Computed values

RPBE run on O_i at the (011) twin boundary in MnP-type NiSi, one solute atom per 0.66 nm² (remark: not checked against measurements) finished: segregation energy from its most stable form, which pushes one Ni off its site into an interstice, in bulk NiSi (negative if bound) (most stable site) = -0.43 eV